Simulation summary

initial intermediate of aqueous cleavage of the Si-Ge bond in SiH(OH)<sub>2</sub>-GeH<sub>3</sub>, a cluster model for SiGe, by HF together with H<sub>3</sub>O⁺, 3 further explicit waters, etchant at 1 mol/L, its parts already together, associative path; at this point: adduct by ωB97M-V/SMD//B3LYP-D4 -> Wiberg index of the scissile Si–Ge bond to the leaving group 0.77, IAO atomic charge at the Si centre 1.41 e, leaving Ge atom charge (IAO) 0.01 e, Wiberg bond index of the newly formed Si–F bond 0.46